Computed values

| compound | space group | system | theory | remark | result | lab value |
|---|---|---|---|---|---|---|
| InAl₃As₄ | #215 | indium-site rhodium, chemically ordered alloy | HSE06 hybrid DFT | less sure for a partly filled d or f shell; a charge may not be stable | (2+/+) double donor level above the valence band 0.06 eV; (2+/+) double donor level below the conduction band 2.09 eV; (−/2−) double acceptor level above the valence band 2.04 eV; (−/2−) double acceptor level below the conduction band 0.12 eV | - |
| cadmoselite (cadmium selenide) | - | interstitial platinum atom | G₀W₀@r²SCAN + r²SCAN+rVV10 relaxation energies | a lower state may be missing; spin-orbit coupling matters here, and is left out; less sure for a partly filled d or f shell; not converged with the cell's size; not checked against measurements | (+/0) donor level above the valence band 0.71 eV | - |
| alpha-Al2O3 | R-3c | Bi on Al's site, net spin 0 μB at charge +2 and 1 μB at charge +1 | DD-r²SCAN | - | (2+/+) double donor level above the valence band 3.58 eV; (2+/+) double donor level below the conduction band 6.57 eV | - |
| o-hafnium oxide | #29 | hafnium-site aluminum, M_tot = 2 μ_B at q = +1, M_tot = 1 μ_B at q = 0 | HSE06 hybrid DFT | the same atoms are lower as another defect; the host itself traps this carrier about as well | (+/0) donor level above the valence band 0.49 eV; (+/0) donor level below the conduction band 5.60 eV | - |
| gallium arsenide | - | arsenic-site oxygen next to a gallium antisite on the arsenic site, lowest formation energy configuration for each q | HSE06 hybrid DFT | the spin is unsure | (+/0) donor level above the valence band 0.32 eV; pressure coefficient of the energy separation from the VBM up to the (+1/0) level -21 meV/GPa; pressure dependence of the (+1/0) level depth below EC, d(EC − ET)/dP 139 meV/GPa | - |
| zinc-blende AlAs | F-43m | Te on As's site next to a vacancy of Al, in its lowest form at each charge | r2SCAN meta-GGA | not checked against measurements | (−/2−) double acceptor level above the valence band 0.90 eV; pressure coefficient of the energy separation from the VBM up to the (-1/-2) level -6 meV/GPa; pressure dependence of the (-1/-2) level depth below EC, d(EC − ET)/dP -14 meV/GPa | - |
| zinc-blende ZnS | #216 | sulfur-site bismuth | DD-RSH-CAM | spin-orbit coupling matters here, and is left out; this method missed its lab check | (3+/2+) triple donor level above the valence band 0.45 eV; (3+/2+) triple donor level below the conduction band 3.65 eV; (2+/+) double donor level above the valence band 0.96 eV; (2+/+) double donor level below the conduction band 3.13 eV; (+/0) donor level above the valence band 1.58 eV; (+/0) donor level below the conduction band 2.51 eV | - |
| hexagonal La2O3 | P-3m1 | Ca on La's site | DD-RSH-CAM | r2SCAN misplaces the host's 4f levels; the host's gap may be too wide; this method missed its lab check | (+/−) transition level above the valence band 1.94 eV; (+/−) transition level below the conduction band 4.29 eV | - |
| Ga7AlAs8 | F-43m | Mg on Ga's site, an ordered alloy, on the 24g site with 4 As neighbours at a mean 2.46 Å | HSE06 + a hydrogenic model with r²SCAN's band mass | spin-orbit coupling matters here, and is left out; not checked against measurements | (0/−) acceptor level above the valence band 0.04 eV; (0/−) acceptor level below the conduction band 1.45 eV | - |
| β-silicon nitride | - | interstitial hydrogen atom next to nitrogen-site oxygen, at the N site with 3 Si neighbors (average distance 1.74 Å), spin moment 0 μB in the -2 charge state and 1 μB in the -3 charge state, with the -2 charge state in a metastable structure | DD-r²SCAN | it has rearranged away from the named sites; one charge is never the lowest (negative U); the pair isn't bound at some charges | (2−/3−) triple acceptor level above the valence band 6.12 eV; (2−/3−) triple acceptor level below the conduction band 0.83 eV | - |
| Ge₄SeS₃ | #2 | germanium-site niobium, chemically ordered alloy, 2i site, 3 S neighbors, mean bond length 2.44 Å | r²SCAN+rVV10 with HSE06 band edges | less sure for a partly filled d or f shell; a charge may not be stable | (2+/+) double donor level above the valence band 0.10 eV; (2+/+) double donor level below the conduction band 1.51 eV; (−/2−) double acceptor level above the valence band 1.44 eV; (−/2−) double acceptor level below the conduction band 0.17 eV | - |
| magnesium oxide | - | magnesium-site iron, M_tot = 4 μ_B at q = +2, M_tot = 5 μ_B at q = +1 | r2SCAN meta-GGA | this method missed its lab check | (2+/+) double donor level above the valence band 0.07 eV; (2+/+) double donor level below the conduction band 5.62 eV | MgO (Fm-3m): defect level below the conduction band = 3.31 eV (for Fe, donor, Fe2+ to Fe3+ on Mg site, thermal ionisation, bulk), defect level below the conduction band = 3.31 eV (for Fe, donor, Fe2+/Fe3+ on Mg site, thermal ionisation, bulk) |
| silicon carbodiimide nitride | #41 | interstitial ruthenium atom | r²SCAN with HSE06 band edges | a lower state may be missing; less sure for a partly filled d or f shell; the host's gap may be too narrow | (+/0) donor level above the valence band 2.37 eV; (+/0) donor level below the conduction band 3.40 eV; (0/2−) transition level above the valence band 3.77 eV; (0/2−) transition level below the conduction band 2.01 eV | - |
| HZO | #4 | zirconium-site lead, chemically ordered alloy | G₀W₀@r²SCAN + r²SCAN relaxation energies | spin-orbit coupling matters here, and is left out; the host's gap may be too narrow; not converged with the cell's size; not checked against measurements | (0/2−) transition level above the valence band 2.90 eV | - |
| aluminum nitride | - | vacant nitrogen site next to aluminum-site calcium, lowest formation energy configuration for each q | DD-r²SCAN | not checked against measurements | (+/0) donor level above the valence band 2.32 eV; pressure coefficient of the energy separation from the VBM up to the (+1/0) level -14 meV/GPa; pressure dependence of the (+1/0) level depth below EC, d(EC − ET)/dP 58 meV/GPa | - |
| 4H-silicon carbide | - | carbon-site boron next to silicon-site arsenic, on the quasi-cubic site of C and the quasi-cubic site of Si, net spin 1 μB at charge +1 and 0 μB at charge 0 | r2SCAN meta-GGA | one charge would lose its carrier to a band; this method missed its lab check | (+/0) donor level above the valence band -0.10 eV; (+/0) donor level below the conduction band 2.71 eV | - |
| Al2SbAs | P-4m2 | Cu on Al's site, an ordered alloy | DD-RSH-CAM | spin-orbit coupling matters here, and is left out; less sure for a partly filled d or f shell; this method missed its lab check | (0/−) acceptor level above the valence band 0.40 eV; (0/−) acceptor level below the conduction band 1.02 eV; (−/2−) double acceptor level above the valence band 0.99 eV; (−/2−) double acceptor level below the conduction band 0.44 eV | - |
| ferroelectric orthorhombic zirconia | - | interstitial cobalt atom | HSE06 hybrid DFT | a lower state may be missing; less sure for a partly filled d or f shell; the host's gap may be too narrow; this method missed its lab check | (0/2−) transition level above the valence band 4.97 eV; (0/2−) transition level below the conduction band 0.56 eV | - |
| ferroelectric lithium tantalate | #161 | tantalum-site rhenium | r²SCAN with HSE06 band edges | spin-orbit coupling matters here, and is left out; less sure for a partly filled d or f shell; a charge may not be stable; the host's gap is unsure | (+/0) donor level above the valence band 3.15 eV; (+/0) donor level below the conduction band 2.28 eV; (0/−) acceptor level above the valence band 3.38 eV; (0/−) acceptor level below the conduction band 2.06 eV | - |
| an extra Tl atom in fluorosilicate glass (SiOF) with 7% F | - | mean over cells' lowest sites | r²SCAN+rVV10 on r²SCAN geometries | not checked against measurements; the glass is a bond-switching model; a charge between them is left out, as it didn't stay on the guest; inside a band | (3+/+) transition level above the valence band -1.71 eV | - |
| rhombohedral LaAlO3 | R-3c | Ni on Al's site, in its lowest form at each charge | HSE06 hybrid DFT | not checked against measurements | (0/−) acceptor level above the valence band 1.57 eV | - |
| bixbyite In2O3 | Ia-3 | vacancy of In next to interstitial F, on the In site with 6 O neighbours at a mean 2.19 Å, net spin 2 μB at charge 0 and 1 μB at charge -1 | HISS | the same atoms are lower as another defect; one charge is never the lowest (negative U); this method missed its lab check | (0/−) acceptor level above the valence band 2.45 eV; (0/−) acceptor level below the conduction band 1.10 eV | - |
| extra Ir atom in H-free amorphous silicon oxycarbide with 9% C | - | average of the lowest-energy sites of the cells | r2SCAN meta-GGA | not checked against measurements; the glass is a bond-switching model | (3+/2+) triple donor level above the valence band 0.08 eV; (2+/+) double donor level above the valence band 0.56 eV; (+/0) donor level above the valence band 2.55 eV; (0/−) acceptor level above the valence band 2.83 eV | - |
| O_i in a-In-Ga-Zn-O (In:Ga:Zn = 2:1:2) | - | site that relaxes to a peroxide ion in charge state 0, with one O bonded to Ga at 2.12 Å and In at 2.23 Å and the second O to Ga at 1.94 Å and Zn at 1.97 Å | HSE06 (relaxed in HSE06) | a learned potential made the glass; not checked against measurements, and a related check on crystals missed; one site in one model; the glass itself moved as HSE06 relaxed it | (0/2−) transition level above the valence band 1.44 eV | - |